{"formula": "SrIn2S4", "sg": "Pnma, #62", "xc": "r2SCAN+rVV10", "formation energy [eV/atom]": -1.31}
{"formula": "Nd2TeSe", "sg": "R3m, #160", "xc": "r2SCAN+rVV10", "formation energy [eV/atom]": -1.93}
{"formula": "Pd4Se", "sg": "P-421c, #114", "xc": "r²SCAN", "formation energy [eV/atom]": -0.17}
{"formula": "Pr2C2Te", "sg": "C2/c", "xc": "HSE", "formation energy [eV/atom]": -0.83}
{"formula": "Ta", "sg": "Pm-3n", "xc": "r2SCAN+rVV10", "formation energy [eV/atom]": 0.02}
{"formula": "Ba3ZnON2", "sg": "P4/mmm, #123", "xc": "r2SCAN+rVV10", "formation energy [eV/atom]": -1.27}
{"formula": "CuCdGaS3", "sg": "P-4, #81", "xc": "r2SCAN+rVV10", "formation energy [eV/atom]": -0.71}
{"formula": "Ru3Rh", "sg": "P63/mmc, #194", "xc": "r²SCAN", "formation energy [eV/atom]": 0.01}
{"formula": "Sc4In2O9", "sg": "P-3c1", "xc": "r²SCAN", "formation energy [eV/atom]": -3.15}
{"formula": "Rb4In2S5", "sg": "C2, #5", "xc": "r²SCAN", "formation energy [eV/atom]": -1.14}
{"formula": "Zr15VSi16", "sg": "Cm, #8", "xc": "r²SCAN", "formation energy [eV/atom]": -0.92}
{"formula": "SrYCuTe3", "sg": "Cmcm", "xc": "HSE", "formation energy [eV/atom]": -1.43}
{"formula": "TlScZrSe5", "sg": "Cmcm, #63", "xc": "r2SCAN+rVV10", "formation energy [eV/atom]": -1.33}
{"formula": "CuAu2", "sg": "I4/mmm, #139", "xc": "r²SCAN", "formation energy [eV/atom]": -0.05}
{"formula": "Eu3PbO", "sg": "Pm-3m, #221", "xc": "r²SCAN", "formation energy [eV/atom]": -1.70}
{"formula": "U2Ru5In", "sg": "Pbam, #55", "xc": "r²SCAN", "formation energy [eV/atom]": -0.33}